Computed values

crystal & symmetry & method & volume [Å³/atom] \\
\hline
YSc$_2$In$_3$Se$_6$ & C2/m, No. 12 & HSE06 & 26.6 \\